Computed values

Calculations on an O vacancy with 2 N in place of 2 O beside it near the interface of Al2O3 on As-terminated In0.5Ga0.5As(001) (1.0 Å into the amorphous Al2O3 from interface 1, the upper As-terminated (001) face of In0.5Ga0.5As against Al2O3) with HSE06 hybrid DFT (remark: one site in one model; shallow levels aren't counted; includes a wider rearrangement of the stack; its depth differs with its charge) yield a thermodynamically stable charge state for all Fermi levels in the In0.5Ga0.5As gap of 0.00 e.